Relaxed structures from a DFT study of Fe on Zn's site at the perfect screw dislocation in ZnSe (F-43m)

They can include metastable forms and reference structures, such as a clean host or a free molecule. Learned potentials proposed many of the starting structures, and made any amorphous part.

The defect in the dipole's cell (FeSe288Zn287, net moment 4 μB), relaxed in r2SCAN:
576
Lattice="21.2817 -19.6264 2.0022 20.5827 19.6264 -2.0039 0 0 16.0278" pbc="T T T"
Zn 30.058 10.235 -0.955
Se 13.791 9.338 -0.815
Zn 13.806 6.884 -0.696
Se 27.723 9.468 -0.741
Zn 16.107 10.156 -0.652
Se 16.104 12.606 -0.656
Se 20.758 9.393 -0.563
Zn 23.064 10.237 -0.588
Zn 25.374 13.525 -0.623
Se 18.459 6.091 -0.523
Se 25.412 6.187 -0.541
Zn 20.761 6.94 -0.488
Se 23.063 12.691 -0.543
Zn 18.409 13.446 -0.54
Zn 25.416 3.744 -0.363
Se 18.391 15.896 -0.404
Zn 20.686 16.746 -0.364
Se 23.136 2.876 -0.276
Zn 18.481 3.639 -0.339
Se 20.606 19.194 -0.098
Se 20.953 -0.433 0.059
Se 27.819 -0.376 0.137
Zn 16.344 0.345 0.057
Zn 23.227 0.435 0.053
Se 14.082 -0.513 0.158
Zn 21.034 -2.881 0.326
Se 5.661 2.921 0.309
Se 25.715 -3.643 0.419
Zn 35.914 3.583 0.442
Zn 14.106 -2.932 0.539
Zn 28.048 -2.852 0.52
Zn 7.93 3.799 0.584
Se 33.611 2.726 0.653
Se 7.963 6.226 0.713
Se 30.402 -6.933 0.797
Zn 11.803 -6.17 0.91
Se 11.799 -3.733 0.937
Zn 31.243 6.939 0.908
Se 10.295 9.393 0.951
Se 31.227 9.393 1.012
Zn 32.74 -6.172 1.062
Se 32.751 -3.733 1.059
Zn 10.31 6.939 1.056
Se 9.467 -6.937 1.163
Zn 12.627 10.169 1.161
Se 12.677 2.724 1.314
Se 14.968 6.048 1.341
Se 28.895 6.227 1.25
Zn 26.551 10.277 1.282
Zn 14.937 13.418 1.338
Zn 7.102 -2.854 1.43
Zn 35.052 -2.936 1.447
Zn 28.86 3.8 1.378
Se 17.275 9.345 1.367
Se 24.24 9.441 1.408
Zn 19.582 10.189 1.437
Se 26.554 12.729 1.356
Se 4.774 -3.643 1.54
Zn 14.98 3.582 1.525
Se 21.938 6.14 1.526
Zn 17.278 6.889 1.459
Zn 24.238 6.991 1.463
Se 19.58 12.642 1.462
Zn 21.885 13.486 1.474
Se 21.864 15.94 1.62
Se 19.67 2.831 1.696
Se 26.592 2.92 1.652
Zn 21.959 3.691 1.706
Se 35.021 -0.514 1.82
Se 6.89 -0.377 1.818
Zn 37.28 0.345 1.913
Zn 2.297 0.436 1.909
Zn 19.787 0.39 2.036
Se 17.514 -0.474 2.083
Se 24.392 -0.397 2.089
Zn 12.788 0.286 2.067
Zn 26.648 0.497 2.093
Zn 8.995 0.633 2.247
Se 20.021 -16.795 2.272
Zn 22.31 -15.934 2.26
Se 22.216 -3.687 2.348
Zn 4.485 3.744 2.325
Se 22.288 -13.486 2.442
Zn 17.566 -2.919 2.363
Zn 24.52 -2.848 2.389
Se 37.123 2.78 2.391
Zn 17.627 -12.736 2.51
Zn 24.588 -12.635 2.503
Zn 19.932 -9.437 2.532
Se 19.93 -6.984 2.509
Zn 22.234 -6.14 2.495
Se 15.275 -3.764 2.534
Se 15.318 -13.577 2.629
Se 17.625 -10.281 2.604
Se 24.59 -10.185 2.56
Se 26.906 -6.897 2.61
Zn 15.283 -6.206 2.635
Se 29.245 -3.628 2.588
Se 9.141 3.007 2.612
Zn 26.902 -9.349 2.684
Zn 12.975 -9.454 2.81
Zn 29.236 -6.091 2.763
Se 31.72 -0.458 2.776
Zn 32.456 3.627 2.753
Se 12.967 -7.007 2.884
Se 32.41 6.086 2.864
Zn 10.65 -2.852 2.969
Zn 31.589 -2.857 3.026
Se 33.903 -7.01 3.094
Se 11.477 6.087 3.107
Zn 30.057 10.235 3.052
Zn 8.301 -6.094 3.205
Se 10.779 -0.453 3.225
Zn 11.524 3.628 3.221
Se 13.791 9.337 3.193
Zn 13.806 6.883 3.312
Zn 27.715 7.025 3.274
Se 27.722 9.468 3.265
Se 8.305 -3.631 3.375
Se 30.073 3.007 3.355
Se 20.758 9.393 3.444
Zn 16.107 10.155 3.356
Zn 23.064 10.237 3.419
Se 16.104 12.605 3.353
Zn 25.374 13.525 3.384
Se 36.217 -3.766 3.454
Se 18.458 6.091 3.484
Se 25.412 6.186 3.465
Zn 20.761 6.94 3.519
Se 23.063 12.691 3.465
Zn 18.409 13.445 3.468
Zn 38.506 -2.918 3.615
Zn 3.583 -2.847 3.577
Se 16.189 2.778 3.582
Zn 25.416 3.743 3.643
Se 18.393 15.895 3.606
Zn 20.687 16.746 3.645
Zn 29.926 0.634 3.727
Se 23.135 2.875 3.73
Zn 18.481 3.639 3.668
Se 38.451 -0.473 3.893
Se 3.462 -0.395 3.88
Zn 33.728 0.286 3.92
Zn 40.724 0.391 3.936
Zn 5.718 0.499 3.871
Se 20.606 19.194 3.911
Se 20.953 -0.433 4.066
Se 27.82 -0.377 4.147
Zn 16.344 0.344 4.063
Zn 23.227 0.434 4.059
Se 23.486 -16.75 4.242
Se 14.082 -0.513 4.165
Zn 18.833 -15.986 4.307
Zn 21.036 -2.881 4.33
Se 5.66 2.92 4.316
Se 18.741 -3.73 4.376
Se 25.707 -3.644 4.428
Zn 35.914 3.584 4.448
Se 18.809 -13.534 4.492
Se 25.762 -13.44 4.508
Zn 21.111 -12.685 4.456
Se 21.107 -10.233 4.532
Se 23.413 -6.935 4.511
Zn 18.757 -6.18 4.51
Zn 14.105 -2.932 4.546
Zn 28.036 -2.855 4.531
Zn 16.456 -9.47 4.622
Zn 23.414 -9.389 4.556
Se 16.453 -7.02 4.628
Zn 25.725 -6.102 4.589
Zn 7.93 3.798 4.591
Zn 14.156 -12.742 4.665
Zn 28.065 -12.602 4.699
Se 28.072 -10.158 4.708
Se 33.612 2.726 4.66
Se 7.963 6.225 4.72
Se 14.14 -10.287 4.786
Se 30.4 -6.937 4.806
Zn 30.407 -9.392 4.921
Zn 11.803 -6.17 4.917
Se 11.799 -3.733 4.944
Zn 31.243 6.938 4.914
Se 10.295 9.392 4.959
Se 31.227 9.393 5.019
Zn 32.737 -6.174 5.066
Se 32.737 -3.738 5.053
Zn 10.31 6.938 5.064
Se 9.467 -6.937 5.17
Zn 12.626 10.169 5.168
Se 12.677 2.724 5.321
Se 14.969 6.047 5.348
Se 28.895 6.227 5.257
Zn 26.551 10.276 5.289
Zn 14.935 13.419 5.345
Zn 7.102 -2.854 5.437
Zn 35.042 -2.933 5.445
Zn 28.861 3.8 5.383
Se 17.275 9.344 5.374
Se 24.24 9.441 5.415
Zn 19.582 10.188 5.444
Se 26.554 12.728 5.363
Se 4.773 -3.643 5.547
Zn 14.98 3.581 5.532
Se 21.938 6.139 5.532
Zn 17.278 6.889 5.467
Zn 24.237 6.99 5.47
Se 19.58 12.642 5.47
Zn 21.885 13.486 5.481
Se 21.863 15.94 5.629
Se 19.67 2.83 5.703
Se 26.592 2.921 5.659
Zn 21.959 3.691 5.712
Se 35.02 -0.513 5.827
Se 6.89 -0.378 5.825
Zn 37.281 0.346 5.919
Zn 2.298 0.436 5.917
Zn 19.787 0.389 6.042
Se 17.514 -0.474 6.089
Se 24.392 -0.396 6.095
Zn 12.788 0.286 6.073
Zn 26.647 0.499 6.1
Se 20.022 -16.795 6.279
Zn 22.31 -15.934 6.267
Zn 8.995 0.633 6.253
Zn 4.485 3.744 6.332
Se 22.288 -13.486 6.449
Se 22.213 -3.687 6.355
Zn 17.566 -2.919 6.369
Zn 24.515 -2.848 6.398
Se 37.123 2.78 6.398
Zn 17.628 -12.736 6.517
Zn 24.588 -12.635 6.51
Zn 19.931 -9.437 6.539
Se 19.929 -6.984 6.515
Zn 22.234 -6.141 6.502
Se 15.275 -3.764 6.54
Se 15.319 -13.576 6.636
Se 17.624 -10.28 6.611
Se 24.589 -10.185 6.567
Se 26.904 -6.898 6.617
Zn 15.283 -6.206 6.642
Se 29.237 -3.631 6.597
Se 9.141 3.006 6.619
Zn 26.901 -9.35 6.691
Zn 12.975 -9.454 6.817
Zn 29.233 -6.094 6.771
Se 31.715 -0.457 6.775
Zn 32.458 3.628 6.757
Se 12.967 -7.007 6.89
Se 32.41 6.087 6.871
Zn 10.65 -2.853 6.976
Zn 31.58 -2.856 7.021
Se 33.901 -7.01 7.099
Se 11.477 6.086 7.114
Zn 30.057 10.234 7.059
Zn 8.301 -6.094 7.212
Se 10.779 -0.453 7.232
Zn 11.524 3.627 7.229
Se 13.791 9.335 7.198
Zn 13.806 6.881 7.318
Zn 27.715 7.025 7.28
Se 27.722 9.468 7.272
Se 8.306 -3.631 7.382
Se 30.073 3.009 7.361
Zn 16.106 10.156 7.363
Zn 23.064 10.237 7.426
Se 16.103 12.606 7.36
Zn 25.374 13.524 7.39
Se 36.208 -3.765 7.457
Se 18.459 6.09 7.491
Se 25.412 6.187 7.472
Zn 20.761 6.939 7.526
Se 20.758 9.392 7.451
Se 23.063 12.691 7.471
Zn 18.407 13.445 7.474
Zn 38.499 -2.92 7.621
Zn 3.583 -2.847 7.585
Se 16.189 2.778 7.589
Zn 25.415 3.744 7.65
Se 18.387 15.895 7.613
Zn 29.921 0.637 7.724
Se 23.134 2.876 7.737
Zn 18.482 3.638 7.675
Zn 20.683 16.745 7.652
Se 38.449 -0.474 7.901
Se 3.463 -0.396 7.888
Zn 33.725 0.287 7.925
Zn 40.722 0.39 7.943
Zn 5.719 0.498 7.878
Se 20.605 19.193 7.918
Se 20.951 -0.433 8.072
Zn 16.344 0.344 8.071
Zn 23.225 0.435 8.066
Se 23.486 -16.75 8.249
Se 14.082 -0.513 8.172
Se 27.819 -0.377 8.153
Zn 18.833 -15.987 8.314
Zn 21.032 -2.881 8.337
Se 5.661 2.92 8.323
Se 18.738 -3.731 8.383
Se 25.703 -3.644 8.435
Se 18.809 -13.534 8.499
Se 25.762 -13.44 8.515
Zn 21.111 -12.686 8.463
Se 21.107 -10.233 8.539
Se 23.412 -6.936 8.518
Zn 18.756 -6.181 8.517
Zn 28.031 -2.854 8.54
Zn 35.914 3.583 8.455
Zn 16.455 -9.47 8.629
Zn 23.413 -9.389 8.563
Se 16.452 -7.02 8.635
Zn 25.723 -6.103 8.597
Zn 14.106 -2.932 8.553
Zn 7.93 3.797 8.598
Zn 14.156 -12.742 8.672
Zn 28.065 -12.603 8.706
Se 28.072 -10.16 8.715
Se 33.611 2.725 8.666
Se 7.963 6.224 8.727
Se 14.139 -10.287 8.793
Se 30.398 -6.939 8.814
Zn 30.407 -9.394 8.929
Zn 11.803 -6.17 8.924
Zn 31.243 6.938 8.922
Se 11.8 -3.733 8.95
Se 32.731 -3.736 9.05
Se 10.294 9.39 8.966
Se 31.227 9.393 9.026
Zn 32.734 -6.174 9.071
Zn 10.31 6.936 9.071
Se 9.467 -6.938 9.176
Zn 12.626 10.165 9.174
Se 12.677 2.724 9.329
Se 28.895 6.227 9.263
Zn 26.551 10.276 9.296
Zn 7.103 -2.854 9.444
Zn 28.86 3.8 9.389
Se 14.969 6.048 9.355
Se 17.276 9.344 9.38
Se 24.24 9.441 9.422
Se 26.555 12.728 9.37
Zn 14.933 13.418 9.353
Zn 35.036 -2.932 9.45
Zn 14.98 3.581 9.539
Se 21.938 6.14 9.54
Zn 17.278 6.889 9.473
Zn 24.237 6.991 9.477
Zn 19.582 10.188 9.451
Se 19.581 12.642 9.476
Zn 21.885 13.486 9.487
Se 4.774 -3.644 9.554
Se 21.864 15.939 9.633
Se 19.67 2.83 9.71
Se 26.591 2.922 9.666
Zn 21.959 3.691 9.72
Se 35.015 -0.512 9.835
Se 6.891 -0.378 9.832
Zn 37.278 0.344 9.926
Zn 2.297 0.435 9.924
Se 17.514 -0.474 10.097
Se 24.389 -0.396 10.101
Zn 12.789 0.286 10.08
Zn 19.787 0.389 10.05
Zn 26.644 0.5 10.105
Se 20.021 -16.795 10.286
Zn 22.31 -15.935 10.274
Zn 8.995 0.633 10.261
Zn 4.485 3.743 10.339
Se 22.208 -3.688 10.362
Zn 17.567 -2.919 10.377
Zn 24.509 -2.848 10.403
Se 37.122 2.779 10.405
Se 22.287 -13.486 10.456
Zn 17.627 -12.736 10.524
Zn 24.587 -12.636 10.517
Zn 19.931 -9.438 10.546
Se 19.928 -6.984 10.523
Zn 22.232 -6.141 10.508
Se 15.275 -3.764 10.548
Se 15.318 -13.577 10.643
Se 17.624 -10.281 10.618
Se 24.589 -10.186 10.574
Se 26.902 -6.9 10.624
Zn 15.283 -6.206 10.649
Se 29.232 -3.632 10.603
Se 9.141 3.007 10.626
Zn 26.9 -9.352 10.698
Zn 12.975 -9.455 10.824
Zn 29.231 -6.096 10.778
Se 31.712 -0.457 10.791
Zn 32.456 3.626 10.763
Se 12.967 -7.007 10.898
Se 32.409 6.086 10.878
Zn 10.65 -2.853 10.982
Zn 31.573 -2.856 11.017
Se 33.902 -7.015 11.101
Se 11.478 6.087 11.122
Zn 30.058 10.234 11.066
Zn 8.301 -6.094 11.218
Se 10.78 -0.453 11.239
Zn 11.524 3.628 11.236
Se 13.791 9.338 11.207
Zn 13.806 6.883 11.326
Zn 27.715 7.025 11.287
Se 27.722 9.469 11.279
Se 8.306 -3.631 11.389
Se 30.071 3.008 11.367
Zn 16.107 10.155 11.369
Zn 23.064 10.237 11.433
Se 16.104 12.605 11.365
Zn 25.374 13.524 11.397
Se 36.199 -3.765 11.465
Se 18.459 6.091 11.498
Se 25.412 6.187 11.48
Zn 20.761 6.94 11.533
Se 20.758 9.392 11.458
Se 23.063 12.691 11.478
Zn 18.408 13.445 11.481
Zn 38.494 -2.92 11.629
Zn 3.584 -2.847 11.591
Se 16.189 2.778 11.596
Se 18.39 15.895 11.616
Zn 29.912 0.636 11.729
Se 23.135 2.876 11.744
Zn 18.482 3.638 11.682
Zn 25.415 3.744 11.657
Zn 20.685 16.746 11.657
Se 38.447 -0.475 11.907
Se 3.463 -0.396 11.894
Zn 33.72 0.289 11.937
Zn 40.721 0.389 11.95
Zn 5.719 0.499 11.885
Se 20.606 19.194 11.924
Se 20.952 -0.433 12.08
Zn 16.345 0.344 12.078
Zn 23.226 0.435 12.074
Se 14.083 -0.513 12.179
Se 27.811 -0.379 12.158
Se 23.485 -16.751 12.257
Zn 18.832 -15.987 12.321
Zn 21.034 -2.881 12.347
Se 5.661 2.92 12.33
Se 18.739 -3.731 12.391
Se 25.695 -3.647 12.439
Se 18.808 -13.535 12.506
Se 25.761 -13.441 12.522
Zn 21.11 -12.687 12.47
Se 21.106 -10.234 12.546
Se 23.409 -6.937 12.525
Zn 18.756 -6.181 12.525
Zn 28.02 -2.858 12.545
Zn 35.913 3.583 12.462
Zn 16.455 -9.47 12.637
Zn 23.413 -9.39 12.57
Se 16.452 -7.02 12.642
Zn 25.72 -6.104 12.603
Zn 14.106 -2.932 12.56
Zn 7.931 3.798 12.605
Zn 14.155 -12.743 12.679
Zn 28.065 -12.604 12.713
Se 28.071 -10.161 12.722
Se 33.61 2.727 12.673
Se 7.963 6.225 12.734
Se 14.139 -10.288 12.8
Se 30.396 -6.942 12.819
Zn 30.406 -9.396 12.936
Zn 11.803 -6.17 12.931
Zn 31.244 6.938 12.929
Se 11.8 -3.733 12.958
Se 10.296 9.393 12.973
Se 31.227 9.393 13.033
Zn 32.735 -6.181 13.071
Se 32.718 -3.744 13.05
Zn 10.311 6.938 13.078
Se 9.467 -6.938 13.183
Zn 12.626 10.173 13.182
Se 12.678 2.724 13.335
Se 28.895 6.228 13.27
Zn 26.551 10.276 13.303
Zn 28.859 3.802 13.395
Se 14.969 6.048 13.362
Se 17.275 9.345 13.387
Se 24.24 9.441 13.429
Se 26.555 12.729 13.377
Zn 14.935 13.419 13.357
Zn 7.103 -2.854 13.451
Zn 35.031 -2.933 13.463
Zn 14.98 3.582 13.546
Se 21.938 6.14 13.547
Zn 17.278 6.889 13.48
Zn 24.238 6.991 13.484
Zn 19.582 10.189 13.458
Se 19.581 12.642 13.482
Zn 21.885 13.486 13.494
Se 4.774 -3.644 13.561
Se 21.864 15.94 13.64
Se 19.671 2.83 13.717
Se 26.591 2.921 13.673
Zn 21.959 3.691 13.727
Se 35.014 -0.513 13.84
Se 6.891 -0.378 13.839
Zn 37.278 0.344 13.933
Zn 2.298 0.436 13.93
Se 17.514 -0.474 14.104
Se 24.391 -0.396 14.109
Zn 12.788 0.286 14.087
Zn 19.787 0.39 14.057
Zn 26.646 0.499 14.115
Se 20.02 -16.796 14.293
Zn 22.309 -15.935 14.281
Zn 8.995 0.634 14.268
Zn 4.485 3.744 14.346
Se 22.212 -3.687 14.371
Zn 17.566 -2.919 14.384
Zn 24.515 -2.848 14.414
Se 37.122 2.778 14.411
Se 22.287 -13.487 14.463
Zn 17.627 -12.737 14.531
Zn 24.587 -12.637 14.524
Se 19.929 -6.984 14.53
Zn 22.233 -6.14 14.516
Se 15.318 -13.577 14.65
Se 17.624 -10.281 14.625
Se 24.588 -10.187 14.58
Zn 19.931 -9.438 14.554
Se 26.9 -6.902 14.63
Se 15.274 -3.764 14.555
Se 29.24 -3.633 14.588
Se 9.141 3.007 14.633
Zn 26.9 -9.353 14.705
Zn 15.283 -6.206 14.656
Zn 12.975 -9.454 14.831
Zn 29.226 -6.094 14.782
Se 31.711 -0.483 14.833
Zn 32.458 3.628 14.772
Se 12.967 -7.007 14.905
Se 32.41 6.088 14.886
Zn 10.65 -2.852 14.989
Fe 31.591 -2.889 15.043
Se 33.9 -7.006 15.111
Se 11.478 6.087 15.128
Zn 8.301 -6.094 15.225
Se 10.779 -0.453 15.246
Zn 11.524 3.628 15.243
Zn 27.715 7.025 15.295
Se 8.306 -3.631 15.396
Se 30.071 3.017 15.374
Se 36.208 -3.765 15.468
Zn 38.5 -2.919 15.632
Zn 3.584 -2.847 15.597
Se 16.189 2.779 15.603
Zn 29.923 0.649 15.745
Se 38.448 -0.474 15.913
Se 3.463 -0.395 15.901
Zn 33.733 0.291 15.938
Zn 5.719 0.499 15.892
Zn 40.722 0.39 15.956
Se 23.486 -16.75 16.263
Zn 18.832 -15.988 16.328
Se 18.739 -3.731 16.398
Se 18.808 -13.535 16.513
Se 25.762 -13.44 16.529
Zn 21.11 -12.686 16.477
Se 23.413 -6.935 16.532
Zn 18.757 -6.181 16.532
Se 21.107 -10.233 16.553
Zn 16.456 -9.47 16.644
Zn 23.414 -9.388 16.577
Se 16.452 -7.02 16.649
Zn 25.725 -6.101 16.611
Zn 14.156 -12.741 16.687
Zn 28.066 -12.602 16.719
Se 28.073 -10.158 16.729
Se 14.14 -10.287 16.807
Zn 30.408 -9.388 16.941
